1. (001)-oriented GeNiV surface in No. 11, thickness t = 6.7 Å: hybrid DFT (HSE06) (remark: doubtful: it includes the strain energy of another functional's geometry) γ_surf 1.84 J/m^2
2. (010)-oriented Ca2GeIn2Sr surface in No. 63, thickness t = 11.7 Å: DFT (r2SCAN) γ_surf 0.44 J/m^2
3. Co2NiAl3 in P3m1, (11-20) surface, 8.1 Å film: DFT (PBEsol) γ_surf 1.80 J/m^2
4. ThOsSi3 in I4mm, (100) surface, 12.6 Å film: DFT (r2SCAN) γ_surf 1.60 J/m^2
5. (100)-oriented HNaSb2Sr3 surface in No. 71, thickness t = 7.1 Å: PET-MAD-S 1.6 (machine-learned potential) γ_surf 0.99 J/m^2
6. (010)-oriented As2SSc3 surface in No. 71, thickness t = 5.3 Å: hybrid DFT (HSE06) (remark: doubtful: it includes the strain energy of another functional's geometry) γ_surf 0.68 J/m^2
7. (100)-oriented TiVW surface in No. 129, thickness t = 6.2 Å: r2SCAN+SOC (remark: doubtful: it includes the strain energy of another functional's geometry) γ_surf 2.75 J/m^2
8. (110)-oriented ordered Hf0.5Ti0.5Se2 surface in No. 74, thickness t = 10.3 Å: vdW-DF-cx (remark: doubtful: it includes the strain energy of another functional's geometry) γ_surf 0.63 J/m^2
9. SrLa3Zn2 in P4/mmm, (101) surface, 7.2 Å film: PET-OMat-S (machine-learned potential) γ_surf 0.59 J/m^2
10. NiAs-type MgSe in P63/mmc, (10-10) surface, 10.0 Å film: MACE-MPA-0+D3(BJ) (machine-learned potential) γ_surf 0.90 J/m^2
11. (100)-oriented Bi2In3Sr2 surface in No. 12, thickness t = 11.2 Å: DFT (LDA) γ_surf 0.55 J/m^2
12. (110)-oriented N5Nb2TiZr2 surface in No. 107, thickness t = 8.8 Å: DFT (PBEsol) γ_surf 1.38 J/m^2
13. Zr3Ag5 in P4/mmm, (110) surface, 7.1 Å film: PET-MAD-S 1.6 (machine-learned potential) γ_surf 1.31 J/m^2
14. AlBiS2 in R-3m, (11-20) surface, 5.2 Å film: rev-vdW-DF2 (remark: doubtful: it includes the strain energy of another functional's geometry) γ_surf 0.64 J/m^2
15. (100)-oriented CNTi2W2 surface in No. 119, thickness t = 6.3 Å: DFT (r2SCAN) γ_surf 2.24 J/m^2
16. (101)-oriented F3InTl surface in No. 139, thickness t = 12.7 Å: DFT (LDA) (remark: doubtful: it includes the strain energy of another functional's geometry) γ_surf 0.64 J/m^2